With r2SCAN+rVV10 with HSE06 band edges, we obtain for an orthorhombic Rb$_2$P$_3$(011)/trigonal SrMg$_2$As$_2$(10-11) junction a valence offset (film less substrate) of 0.38 eV and a conduction offset (film less substrate) of -0.12 eV. With r2SCAN+rVV10 with HSE06 band edges, we obtain for a hexagonal MgTe(10-10)/fluorite-type RaF$_2$(111) junction a valence offset (film less substrate) of 3.57 eV and a conduction offset (film less substrate) of -1.12 eV. With r2SCAN+rVV10 with HSE06 band edges, we obtain for a cubic SrMnO$_3$(110)/cubic CsH(110) junction a valence offset (film less substrate) of -1.68 eV and a conduction offset (film less substrate) of -2.95 eV. With r2SCAN+rVV10 with HSE06 band edges, we obtain for a rhombohedral Ga$_3$PO$_7$(11-20)/orthorhombic AgCu$_2$PS$_4$(010) junction a valence offset (film less substrate) of -2.42 eV and a conduction offset (film less substrate) of 0.55 eV. With r2SCAN+rVV10 with HSE06 band edges, we obtain for a tetragonal BaSe$_3$(100)/rhombohedral Fe$_2$O$_3$(0001) junction a valence offset (film less substrate) of 1.99 eV and a conduction offset (film less substrate) of 0.40 eV. With r2SCAN+rVV10 with HSE06 band edges, we obtain for a cubic CdTe(110)/Ruddlesden-Popper Ba$_2$ZrS$_4$(001) junction a valence offset (film less substrate) of 0.72 eV and a conduction offset (film less substrate) of 0.65 eV. Calculations on a tetragonal PdS(110)/cubic RuSi(110) junction with r2SCAN+rVV10 with HSE06 band edges yield a valence offset (film less substrate) of -0.71 eV and a conduction offset (film less substrate) of -0.53 eV. With r2SCAN+rVV10 with HSE06 band edges, we obtain for a cubic GaP(111)B/rhombohedral YOF(0001) junction a valence offset (film less substrate) of 3.09 eV and a conduction offset (film less substrate) of -1.36 eV. With r2SCAN+rVV10 with HSE06 band edges, we obtain for a monoclinic Y$_2$SiO$_5$(10-1)/tetragonal HgCdTe$_2$(001) [zincblende (100)] junction a valence offset (film less substrate) of -2.42 eV and a conduction offset (film less substrate) of 3.71 eV. Calculations on R3m MoS2(0001) on Pnma LaFeO3(110) with r2SCAN+rVV10 with HSE06 band edges yield a valence offset (film less substrate) of 0.43 eV and a conduction offset (film less substrate) of -1.82 eV. With r2SCAN+rVV10 with HSE06 band edges, we obtain for an orthorhombic GeS(100)/tetragonal AgAlSe$_2$(110) junction a valence offset (film less substrate) of 0.95 eV and a conduction offset (film less substrate) of 0.32 eV. With r2SCAN+rVV10 with HSE06 band edges, we obtain for P63mc BeO(10-10) on P-3m1 Ag2BaS2(10-11) a valence offset (film less substrate) of -3.29 eV and a conduction offset (film less substrate) of 4.31 eV.